DFT results

Q: What does HSE06 on r2SCAN geometries give for an O atom (bonded to 2 In and 2 Zn; 3.98 Å from the defect) at two interstitial H from a split H2 (charge 0; as one H on metal and a hydroxyl; the metals nearest to either H are In at 1.7 Å, Zn at 2.4 Å, Zn at 2.4 Å, In at 2.8 Å and Zn at 3.4 Å) in underdense amorphous InGaZnO4 of density 4.75 g/cm³ (remark: such values missed their lab check; a learned potential made the glass; the structure isn't a minimum in HSE06)?
A: The quadrupole coupling C_Q of ¹⁷O is -1.64 MHz.

Task: estimate the r2SCAN with HSE06 band edges result for an Au atom occupying a Ta lattice site in ferroelectric lithium tantalate [R3c] (remark: spin-orbit coupling matters here, and is left out; less sure for a partly filled d or f shell; a charge may not be stable; the host's gap is unsure).
Answer: transition level above valence band (+1/0) 0.97 eV, transition level below conduction band (+1/0) 4.47 eV, transition level above valence band (0/-1) 2.73 eV, transition level below conduction band (0/-1) 2.71 eV, transition level above valence band (-1/-2) 2.87 eV and transition level below conduction band (-1/-2) 2.57 eV

Q: What does r2SCAN give for interfacial P in the Ir(111)/Si3N4(0001) coincidence interface (beta polymorph of Si3N4) (interfacial solute density of one atom per 1.60 nm², 25:3 surface cells in coincidence at 30°, Si3N4 side strained by 3.2% and 3.2%) (remark: this method missed its lab check; an idealized interface, with no sites tried inside the Si3N4; the fracture surfaces are metastable; includes a transfer of charge that parted faces wouldn't have)?
A: The Rice-Wang change in the work of separation per solute atom (negative if embrittling) (solute on the Si3N4 fracture surface) is 0.86 eV and the change in the work of separation per area (solute on the Si3N4 fracture surface) is 0.09 J/m².

Task: estimate the PBEsol ΔSCF on r2SCAN+rVV10 geometries result for an N atom (bonded to 2 C and Si) of intact adsorbed SiH(NMe2)3 on bare anatase TiO2(101) (coverage 0.86 per nm²) (remark: not checked against measurements; at best metastable, as a reacted form is lower).
Answer: core-level N 1s binding-energy shift (relative to N bonded to 2 C and Si in gaseous SiH(NMe2)3) 0.56 eV

Q: What does PBEsol give for Co on the Si site at the (101) twin boundary in C54 TiSi2 (solute coverage of one atom per 0.80 nm², a < b < c setting) (remark: not checked against measurements)?
A: The segregation energy from a substitutional site in bulk TiSi2 (negative if bound) (most stable site) is -1.02 eV.

Task: estimate the harmonic transition-state theory on optB88-vdW//rev-vdW-DF2 result for the reaction SiH3CH3* → CH3* + SiH3* on Ni/Si-terminated NiSi(111) precovered with 6.9 Cl per nm² (surface cell area 1.16 nm²) (remark: the same calculation in rev-vdW-DF2 missed its lab check on clean surfaces' barriers; the layer rearranges into a higher form than its reference, and a lower one may exist; the barrier may be too high, as the path starts above the reactants' lowest state; the saddle has no imaginary mode on a rigid slab).
Answer: log10 of the backward rate constant in s⁻¹ (300 °C, per site at unit coverages) -6.2

Q: What does r2SCAN give for a free-standing 1.28 nm thick (0001) film of WC [P-6m2] (9 atomic layers, both faces W-terminated, with 6.8 O atoms/nm² adsorbed in an ordered layer on the top face) (remark: not checked against measurements)?
A: The adsorption energy per O atom (against ½ O2, negative if bound, without zero-point energy) is -4.80 eV.

Task: estimate the r2SCAN with semicore states result for an In atom (bonded to 6 O at 2.13 to 2.23 Å) in amorphous In-Ga-Zn-O (In:Ga:Zn = 10:1:1) (sample 6, generated by quenching, no defect introduced) (remark: such values missed their lab check, which had only other elements; a learned potential made the glass; the sign means little, as η is near 1).
Answer: quadrupole coupling C_Q of ¹¹⁵In 95 MHz

Q: What does ωB97M-V/SMD//B3LYP-D4 give for the second transition state in the aqueous cleavage of the Sc-O bond of Sc(OH)2(H2O)-OSi(OH)3 (a cluster model of a silicate of Sc) by H2O2 (keeping its O-O bond) (3 further explicit waters, etchant at 1 mol/L, a path on which the metal first binds the new group; at this point: 2 H transfers)?
A: The Sc-O Wiberg bond order (bond to the leaving group) is 0.54, the intrinsic atomic orbital charge on the central Sc is 1.38 e and the intrinsic atomic orbital charge on the leaving O is -1.01 e.

Task: estimate the r2SCAN on HSE06 geometries result for a complex of a vanadium atom occupying a Si lattice site and a F atom occupying a C lattice site in 4H-silicon carbide (4H polytype, charge +3, spin 1/2, on the quasi-cubic site of C and the quasi-cubic site of Si, about C1 symmetry, nucleus: F with 1 Si at 1.82 Å, part of the defect, 2.82 Å from the atom with the most spin).
Answer: net spin on the atom (in its Voronoi cell) 0.004 electrons

Task: estimate the rev-vdW-DF2 result for the band of the rock of CH3 bonded to Si (the highest in wavenumber of 3 such; 3 modes per cell) at the reacting site before the step O-SiMe3* + Sn(NMe2)4 → O-Sn(NMe2)3* + SiMe3(NMe2) (earlier: SiMe3(NMe2) binds at O-H and loses NMe2 as HNMe2) on α-cristobalite SiO2(101) with 4.9 single silanols per nm² (1.6 nm² cell) (remark: such values missed their lab check in r2SCAN+rVV10).
Answer: harmonic wavenumber (intensity-weighted mean) 839 cm-1

Q: What does rev-vdW-DF2 give for the band of the free N-H stretch of hydrogen-bonded NH2 bonded to Hf and Si (one mode per cell) at the reacting site after the step N-H* + HfBr4 → N-HfBr3* + HBr on (0001) face of beta-Si3N4 carrying 6.0 NH2 sites and 6.0 NH sites per nm² (cell area 1.5 nm²) (remark: the product may have lower forms)?
A: The mean length of the stretching bonds is 1.031 Å.

Task: estimate the r2SCAN result for a freestanding 0.64-nm-diameter nanowire oriented along the [110] direction of Mo3Si (trimolybdenum silicide) [Pm-3n] (15-atom Mo11Si4 repeat unit).
Answer: share of the bulk's bonds lost in the ideal cut (bonds of up to 3.28 Å) 43 % and share of undercoordinated atoms in the ideal cut 93 %

Q: What does LAK on r2SCAN geometries give for a Zn atom (bonded to 5 O; 3.86 Å from the defect) at an O vacancy holding one H (charge +1; as H on metal; the missing O was bonded to 2 In and 2 Zn; nearest metals In at 1.9 Å, Zn at 2.0 Å, Zn at 2.2 Å, In at 3.0 Å and Ga at 3.0 Å) in amorphous In-Ga-Zn-O (In:Ga:Zn = 1:1:4) (remark: such values missed their lab check; a learned potential made the glass)?
A: The quadrupole coupling C_Q of ⁶⁷Zn is -30.6 MHz.

Task: estimate the r2SCAN result for the H–N complex (H_{i}–N_{O}) in bixbyite yttrium oxide (charge 0, C1 symmetry, local vibrational mode: the 2nd highest of 3, a bend or wag of H across its bond to N).
Answer: harmonic wavenumber 898 cm-1 and harmonic wavenumber (¹⁵N in place of ¹⁴N at the defect's N) 898 cm-1

Task: estimate the r2SCAN result for an additional lanthanum atom in the amorphous Ru50Zr50 matrix (largest interstitial voids as initial sites, relaxed, arithmetic mean over sites) (remark: this method missed its lab check; a learned potential made the glass; single hops understate the barrier to diffusion).
Answer: barrier of the easiest single hop 1.34 eV